First-principles data

a learned potential, on a structure that the potential relaxed and DFT didn't predicts that Ca4Bi2Se in #227 has a MLIP-relaxed volume (no DFT relaxation) of 38.00 A^3/atom, a MLIP formation energy (MLIP-relaxed structure, no DFT relaxation) of -1.139 eV/atom and a ML-potential decomposition energy (negative if stable, structure relaxed by the potential and not by DFT) of 229 meV/atom.